r2SCAN+rVV10 predicts that NiBSb2 (I4/mmm) has a net magnetic moment of 0.00 μB/atom.
r2SCAN meta-GGA predicts that tetragonal Co6LaCa5N6 (P-4m2, No. 115) has a net magnetic moment of 0.00 μB/atom.